Computed values

According to ωB97X-D3(BJ), gaseous GeBr3 (name: tribromogermyl radical) has a Ge-Br distance (center to ligand) of 2.293 Å and a Br-Ge-Br angle of 109 degrees.